According to DFT-r2SCAN, orthorhombic sodium gold arsenide Na2AuAs [Cmcm, orthorhombic] has an electronic permittivity of 13.19. According to DFT-r2SCAN, Mg7Si3O13 [P-43n] has an electronic permittivity of 2.52. According to DFT-r2SCAN, aeschynite-type calcium metatantalate has an electronic permittivity of 4.56, a lowest optical vibration at Γ of 49 cm⁻¹, a highest vibration at Γ, with the longitudinal shift of 906 cm⁻¹ and a mean frequency of the polar vibrations of 156 cm⁻¹. According to DFT-r2SCAN, beta-BaCu2S2 has an electronic permittivity of 8.46. According to DFT-HSE06, orthorhombic Li2TiO3 (lithium metatitanate) [Pmmn, orthorhombic] has an electronic permittivity of 4.20, a lowest optical vibration at Γ of 62 cm⁻¹ and a highest vibration at Γ, with the longitudinal shift of 879 cm⁻¹. According to DFT-r2SCAN, cubic rubidium lithium lanthanum fluoride Rb2LiLaF6 [Fm-3m, cubic] has an electronic permittivity of 2.19, a lowest optical vibration at Γ of -29 cm⁻¹ and a highest vibration at Γ, with the longitudinal shift of 474 cm⁻¹. At the DFT-r2SCAN level, monoclinic Hg(SCN)2 (mercury dithiocyanate) [C2/m, monoclinic] shows an electronic permittivity of 3.78. According to DFT-r2SCAN, AlF3 [I4132] has an electronic permittivity of 1.62. At the DFT-r2SCAN level, orthorhombic AgSbS2 (silver antimony disulfide) [Cmc2_1, orthorhombic] shows an electronic permittivity of 10.40. At the DFT-HSE06 level, monoclinic K2Pt(CN)4 (dipotassium tetracyanoplatinate) [P2_1/c, monoclinic] shows an electronic permittivity of 2.30, a lowest optical vibration at Γ of 21 cm⁻¹ and a highest vibration at Γ, with the longitudinal shift of 2266 cm⁻¹. According to DFT-r2SCAN, orthorhombic rubidium niobium tungsten oxide RbNbWO6 [P2_12_12_1, orthorhombic] has an electronic permittivity of 2.97, a lowest optical vibration of 25 cm⁻¹, a highest vibration at Γ, with the longitudinal shift of 994 cm⁻¹ and a width of negative permittivity between 770 and 1250 cm⁻¹ of 16 cm⁻¹. According to DFT-r2SCAN, triclinic K2Na2Se3S3 [P1, triclinic] has an electronic permittivity of 5.44. At the DFT-r2SCAN level, Rb2Tl2I5Br3 [P4mm] shows an electronic permittivity of 4.44, a lowest optical vibration at Γ of 0 cm⁻¹ and a highest vibration at Γ, with the longitudinal shift of 175 cm⁻¹. According to DFT-r2SCAN, monoclinic Th2SiO6 [C2, monoclinic] has an electronic permittivity of 4.00. According to DFT-r2SCAN, orthorhombic NaOH·H2O [Pna2_1, orthorhombic] has an electronic permittivity of 2.21, a lowest optical vibration at Γ of 63 cm⁻¹, a highest vibration at Γ, with the longitudinal shift of 3616 cm⁻¹ and a mean frequency of the polar vibrations of 135 cm⁻¹. According to DFT-r2SCAN, orthorhombic Li2GeO3 (lithium metagermanate) [Cmc2_1, orthorhombic] has an electronic permittivity of 2.87, a lowest optical vibration at Γ of 156 cm⁻¹, a highest vibration at Γ, with the longitudinal shift of 890 cm⁻¹, a lowest polar vibration of 346 cm⁻¹ and a static birefringence of 0.35.